Q: What does DFT-r2SCAN give for monoclinic Ti₅Ta₅Mo₂ (C2/m, #12)?
A: The states at Fermi level with spin-orbit coupling is 1.18 per eV per atom.